DFT results

Formula, Space group, System, Method, Remark, E_form [eV atom⁻¹]
1T-TiSSe, -, "freestanding sheet, 1-layer", rev-vdW-DF2, -, -1.24
thortveitite-type Mg2P2O7, -, -, GGA-PBE, doubtful: it includes the strain energy of another functional's geometry, -2.56
CuPt-ordered GaAlAs2, -, -, GGA-PBE, -, -0.41
Pb6SeS2Te3, #8, -, PET-MAD-S 1.6 (machine-learned potential), -, -0.59